Calculated properties

| Formula | Symmetry | System | Method | Energy relative to the unstrained cell [meV/atom] | Mean in-plane stress, positive in tension [GPa] |
|---|---|---|---|---|---|
| Ga$_{2}$Al$_{2}$As$_{3}$Bi | Pm | +1.5% biaxial strain in the (001) plane | PET-OMat-S (machine-learned potential) | 4.279 | 1.731 |